Calculated properties

We ran AM05 on AlCo<sub>2</sub>Cu<sub>2</sub>Ta (space group Imm2) (remark: doubtful: it includes the strain energy of another functional's geometry) and found that its enthalpy of formation is -0.1 eV atom⁻¹.